## Sr2Pd2In3 in C2/m
r2SCAN results
minimum interatomic distance: 2.748 Å

## Ga2Sr5 in C2/c
r2SCAN results
minimum interatomic distance: 3.246 Å

## SnNaF2Br in P21/m
PBEsol results
minimum interatomic distance: 2.102 Å

## Bi3SbTe6 in P21/m
PBEsol results
minimum interatomic distance: 2.863 Å

## strontium orthogermanate in P21/m
r2SCAN results
minimum interatomic distance: 1.759 Å

## Sc3PTe in P21/m
r2SCAN results
minimum interatomic distance: 2.613 Å

## InSbTe4 in C2/m
PBEsol results
minimum interatomic distance: 2.986 Å

## Sn3Ag2Se8 in C2/m
r2SCAN results
minimum interatomic distance: 2.637 Å